Simulation summary

| Compound | System | Method | Remark | Electric quadrupole coupling constant C_Q of the O-17 nucleus [MHz] | Asymmetry ηQ of the quadrupole coupling tensor |
|---|---|---|---|---|---|
| a-GaZnO (Ga:Zn = 2:1) | O atom (bonded to 2 Ga and 1 Zn at 1.84 to 1.85 Å), undefected host, quenched structure no. 8 | DFT-r2SCAN | such values missed their lab check; a learned potential made the glass | 5.16 | 0.34 |